DFT results

1. ZrC/3C-SiC(110) stack: DFT (r2SCAN) interface energy 2.36 J/m²
2. Cmcm TlI(010) on top of I4/mcm BaTe2(112): r²SCAN+rVV10 work of separation 0.42 J/m², shortest distance across 3.20 Å, interface dipole -0.10 eV
3. AuCu/Si(001) stack: DFT (r2SCAN) interface energy 0.69 J/m²
4. interface between AlPO4 and ML MoS2: DFT (r2SCAN) (remark: a learned potential made the glass; this method failed its lab check) insulator density 2.137 g/cm³, insulator's optical permittivity 2.068